r²SCAN run on non-crystalline InGaZnO4, Ga atom (bonded to 4 O; 3.79 Å from the defect) at an O vacancy holding two H (charge 0; as two H on metals; the missing O was bonded to 1 In, 1 Ga and 1 Zn; nearest metals Ga at 1.9 Å, Zn at 2.3 Å, In at 2.5 Å, Ga at 2.8 Å and Ga at 3.1 Å) (remark: not checked against measurements; a learned potential made the glass; includes a lasting rearrangement of the glass; with the core hole its sign may differ) finished: Ga 1s XPS binding energy shift (initial-state approximation) referenced to the mean of all Ga sites in the defect-free film = -0.05 eV, defect-induced initial-state shift in the Ga 1s binding energy of the same atom = -0.11 eV